Q: What does LDA give for orthorhombic Y4PtAl3 [Pmm2]?
A: The N(E) within ~0.2 eV of E_F is 0.863 states/eV per atom.

Task: estimate the LDA result for monoclinic HfZr2STe5 [Cm] ((001)-plane biaxial strain: +1%, cell clamped out of plane).
Answer: N(E) within ~0.2 eV of E_F 0.236 states/eV per atom

Q: What does PBEsol+SOC give for rhombohedral BaZn2Si [R3m]?
A: The N(E) within ~0.2 eV of E_F is 0.505 states/eV per atom and the ⟨v_F⟩ is 4.072 10⁵ m/s.

Q: What does r²SCAN give for orthorhombic Lu2RhCuGe4 [Amm2]?
A: The N(E) within ~0.2 eV of E_F is 0.269 states/eV per atom.

Task: estimate the GGA-PBEsol result for cubic Ag7Ge [Fm-3m] (cell parameters taken from Pd7Ge).
Answer: N(E) within ~0.2 eV of E_F 0.246 states/eV per atom

Task: estimate the TASK result for CrNi3S4 [P-43m].
Answer: N(E) within ~0.2 eV of E_F 1.085 states/eV per atom

Task: estimate the r²SCAN result for rhombohedral V3NiS6 [R-3].
Answer: N(E) within ~0.2 eV of E_F 0.843 states/eV per atom, spin polarisation in the vicinity of the Fermi level 66.94 % and maximum atom-resolved spin moment 1.821 Bohr magnetons

Task: estimate the HSE result for cubic BaNbO3 (under biaxial strain of -0.5% in the (111) plane).
Answer: N(E) within ~0.2 eV of E_F 0.174 states/eV per atom

Q: What does TM give for cubic MgAuSb [F-43m]?
A: The N(E) within ~0.2 eV of E_F is 0.173 states/eV per atom and the ⟨v_F⟩ is 6.587 10⁵ m/s.

Task: estimate the HSE result for Sc5Sb4S [I4/m].
Answer: N(E) within ~0.2 eV of E_F 0.213 states/eV per atom

Q: What does HSE give for rhombohedral W2CoNiSi2 [R-3m] (cell parameters taken from Ta2CoNiSi2)?
A: The N(E) within ~0.2 eV of E_F is 0.554 states/eV per atom.

Task: estimate the GGA-PBEsol result for Ti5Se4 [I4/m] (at 2.5 GPa).
Answer: N(E) within ~0.2 eV of E_F 0.692 states/eV per atom

Q: What does LDA give for rhombohedral MoSi4C5 [R3m]?
A: The N(E) within ~0.2 eV of E_F is 0.136 states/eV per atom.

Task: estimate the LDA result for cubic Ba2IrPtO6 [Fm-3m].
Answer: N(E) within ~0.2 eV of E_F 1.108 states/eV per atom

Q: What does TM give for tetragonal Pd2CuIn [P4/mmm] (under biaxial strain of +2% in the (110) plane)?
A: The N(E) within ~0.2 eV of E_F is 0.232 states/eV per atom and the ⟨v_F⟩ is 5.777 10⁵ m/s.

Task: estimate the HSE12s result for trigonal CoPdNiSi6 [P3m1].
Answer: N(E) within ~0.2 eV of E_F 0.133 states/eV per atom

Task: estimate the HSE result for rhombohedral Pb2Sn2MgS5 [R3m] (under an applied pressure of 6 GPa).
Answer: N(E) within ~0.2 eV of E_F 0.021 states/eV per atom

Q: What does AM05 give for monoclinic Cu2Te2Se [C2/m]?
A: The N(E) within ~0.2 eV of E_F is 0.536 states/eV per atom.

Task: estimate the HSE result for tetragonal RuNi3Al4 [P4/mmm].
Answer: N(E) within ~0.2 eV of E_F 0.281 states/eV per atom, modulus of rigidity (Hill average) 94.98 GPa, VRH-averaged elastic modulus E 243.5 GPa, single-crystal elastic constant C11 337.6 GPa, single-crystal elastic constant C12 79.99 GPa and single-crystal elastic constant C13 137.0 GPa

Q: What does r²SCAN give for tetragonal Pd7In [I4/mmm]?
A: The N(E) within ~0.2 eV of E_F is 1.192 states/eV per atom.

Q: What does r²SCAN give for rhombohedral Au2Zn3Ga3 [R32]?
A: The N(E) within ~0.2 eV of E_F is 0.184 states/eV per atom.

Q: What does r²SCAN+rVV10 give for tetragonal Nb2Se [P4/nmm] (under biaxial strain of +2% in the (001) plane)?
A: The N(E) within ~0.2 eV of E_F is 0.559 states/eV per atom.

Task: estimate the LDA result for monoclinic HfZr3Ni2Ge2Si2 [Cm] (under an applied pressure of 10 GPa).
Answer: N(E) within ~0.2 eV of E_F 0.560 states/eV per atom

Task: estimate the r²SCAN+D3(BJ) result for Sn3S5Te [P3m1] (on the lattice of Zr3S5Te).
Answer: N(E) within ~0.2 eV of E_F 0.164 states/eV per atom